Calculated properties

According to BEEF-vdW, Ba3Pd3GaSi2Ge6 (Fmm2) (remark: doubtful: it includes the strain energy of another functional's geometry) has an energy of mixing from BaPdSiGe2 and BaPdGaGe2 in the I4mm structure of -4.407 meV/atom.